Computed values

crystal & method & result \\
\hline
WS$_{2}$ doped to 10^20.7 cm⁻³ with niobium and grown at 800 °C with the anion chemical potential a fraction 0.7 of the way from the anion-poor to the anion-rich limit & VASP (PBEsol with hybrid band edges) & base-10 logarithm of the hole concentration per cm³ 20.70; log₁₀ of the solute saturation concentration in cm⁻³ 20.36; supersaturation of the dopant 0.336 eV \\
GaAs, doped with 10^19.88 cm⁻³ Be, grown at 1000 °C with anion share 0.6 and 10^−1 bar of hydrogen, annealed at 550 °C & HSE (33% exact exchange) defect energies in mass action & base-10 logarithm of the hole concentration per cm³ 19.88; log₁₀(compensating charge density/cm⁻³) 16.91; log₁₀ of the solute saturation concentration in cm⁻³ 20.26; supersaturation of the dopant -0.208 eV \\
4H-SiC, doped with 10^19.2 cm⁻³ Al, grown at 2000 °C with anion share 1 & HSE06 defect energies in mass action & base-10 logarithm of the hole concentration per cm³ 18.01; log₁₀ of the solute saturation concentration in cm⁻³ 20.08; supersaturation of the dopant -0.731 eV \\